Simulation summary

Q: What does r2SCAN+rVV10 shifted to the HSE06 gap give for ordered Cs0.5Rb0.5Br in P4/mmm, tetragonal?
A: The onset of direct absorption at 1 per μm is 5.46 eV, the calculated onset above band gap is 0.03 eV, the onset of direct absorption at 10 per μm is 6.26 eV, the direct absorption at 589 nm is 0.00 per μm and the efficiency of an ideal solar cell 0.5 μm thick by direct absorption is 0.0 %.

Task: estimate the r2SCAN shifted to the HSE06 gap result for Na(C2H5O2N)(NO3) in Cc, monoclinic.
Answer: onset of direct absorption at 1 per μm 6.00 eV, calculated onset above band gap 0.62 eV, onset of direct absorption at 10 per μm 6.93 eV, direct absorption at 589 nm 0.00 per μm and efficiency of an ideal solar cell 0.5 μm thick by direct absorption 0.0 %

Task: estimate the r2SCAN shifted to the HSE06 gap result for PaBa2TlO6 in C2/m, monoclinic.
Answer: onset of direct absorption at 1 per μm 4.19 eV, calculated onset above band gap 0.27 eV, onset of direct absorption at 10 per μm 4.43 eV, direct absorption at 589 nm 0.00 per μm and efficiency of an ideal solar cell 0.5 μm thick by direct absorption 0.0 %

Q: What does r2SCAN shifted to the HSE06 gap give for TlBeF3 in Pnma?
A: The onset of direct absorption at 1 per μm is 5.82 eV, the calculated onset above band gap is 0.06 eV, the onset of direct absorption at 10 per μm is 5.97 eV, the direct absorption at 589 nm is 0.00 per μm and the efficiency of an ideal solar cell 0.5 μm thick by direct absorption is 0.0 %.

Task: estimate the r2SCAN+rVV10 shifted to the HSE06 gap result for Cs4HBrCl2 in P2/m, monoclinic.
Answer: onset of direct absorption at 1 per μm 4.54 eV, calculated onset above band gap 0.24 eV, onset of direct absorption at 10 per μm 4.75 eV, direct absorption at 589 nm 0.00 per μm and efficiency of an ideal solar cell 0.5 μm thick by direct absorption 0.0 %

Task: estimate the r2SCAN shifted to the HSE06 gap with spin–orbit coupling result for Na3NpO4(OH)2·6H2O in C2/c, monoclinic.
Answer: onset of direct absorption at 1 per μm 3.78 eV, calculated onset above band gap 0.40 eV, onset of direct absorption at 10 per μm 4.71 eV, direct absorption at 589 nm 0.00 per μm and efficiency of an ideal solar cell 0.5 μm thick by direct absorption 0.4 %

Task: estimate the r2SCAN shifted to the HSE06 gap result for ZnMg2K3F9 in P-3m1, trigonal.
Answer: onset of direct absorption at 1 per μm 9.47 eV, calculated onset above band gap 0.95 eV, onset of direct absorption at 10 per μm 9.78 eV, direct absorption at 589 nm 0.00 per μm and efficiency of an ideal solar cell 0.5 μm thick by direct absorption 0.0 %

Task: estimate the r2SCAN+rVV10 shifted to the HSE06 gap result for C8H10FeN4O6S2 in P-1, triclinic.
Answer: onset of direct absorption at 1 per μm 3.93 eV, calculated onset above band gap 0.60 eV, onset of direct absorption at 10 per μm 5.20 eV, direct absorption at 589 nm 0.00 per μm and efficiency of an ideal solar cell 0.5 μm thick by direct absorption 0.3 %

Task: estimate the r2SCAN+rVV10 shifted to the HSE06 gap result for C6H6F4N2O3 in P21, monoclinic.
Answer: onset of direct absorption at 1 per μm 4.36 eV, calculated onset above band gap 0.00 eV, onset of direct absorption at 10 per μm 4.48 eV, direct absorption at 589 nm 0.00 per μm and efficiency of an ideal solar cell 0.5 μm thick by direct absorption 0.0 %

Q: What does r2SCAN+rVV10 shifted to the HSE06 gap give for Gd(NO3)3·6H2O in P-1, triclinic?
A: The onset of direct absorption at 1 per μm is 5.87 eV, the calculated onset above band gap is 0.47 eV, the onset of direct absorption at 10 per μm is 6.53 eV, the direct absorption at 589 nm is 0.00 per μm and the efficiency of an ideal solar cell 0.5 μm thick by direct absorption is 0.0 %.

Q: What does r2SCAN+rVV10 shifted to the HSE06 gap give for C9H16O in P31, trigonal?
A: The onset of direct absorption at 1 per μm is 7.17 eV, the calculated onset above band gap is 0.02 eV, the onset of direct absorption at 10 per μm is 8.18 eV, the direct absorption at 589 nm is 0.00 per μm and the efficiency of an ideal solar cell 0.5 μm thick by direct absorption is 0.0 %.

Task: estimate the r2SCAN shifted to the HSE06 gap result for LaK3Sb2O6 in P-3m1, trigonal.
Answer: onset of direct absorption at 1 per μm 4.46 eV, calculated onset above band gap 0.41 eV, onset of direct absorption at 10 per μm 4.47 eV, direct absorption at 589 nm 0.00 per μm and efficiency of an ideal solar cell 0.5 μm thick by direct absorption 0.0 %

Task: estimate the r2SCAN shifted to the HSE06 gap result for Rb2GeW3O12 in C2.
Answer: onset of direct absorption at 1 per μm 4.42 eV, calculated onset above band gap 0.20 eV, onset of direct absorption at 10 per μm 4.95 eV, direct absorption at 589 nm 0.00 per μm and efficiency of an ideal solar cell 0.5 μm thick by direct absorption 0.0 %

Task: estimate the r2SCAN shifted to the HSE06 gap result for ThLi8O6 in R-3, rhombohedral.
Answer: onset of direct absorption at 1 per μm 6.36 eV, calculated onset above band gap 0.32 eV, onset of direct absorption at 10 per μm 7.03 eV, direct absorption at 589 nm 0.00 per μm and efficiency of an ideal solar cell 0.5 μm thick by direct absorption 0.0 %

Q: What does r2SCAN shifted to the HSE06 gap with spin–orbit coupling give for Ti12Bi15YO48 in P1, triclinic?
A: The onset of direct absorption at 1 per μm is 4.02 eV, the calculated onset above band gap is 0.39 eV, the onset of direct absorption at 10 per μm is 4.33 eV, the direct absorption at 589 nm is 0.00 per μm and the efficiency of an ideal solar cell 0.5 μm thick by direct absorption is 0.1 %.

Task: estimate the r2SCAN+rVV10 shifted to the HSE06 gap result for Tl2K2P2S6 in C2/m, monoclinic.
Answer: onset of direct absorption at 1 per μm 3.43 eV, calculated onset above band gap 0.23 eV, onset of direct absorption at 10 per μm 3.86 eV, direct absorption at 589 nm 0.00 per μm and efficiency of an ideal solar cell 0.5 μm thick by direct absorption 1.6 %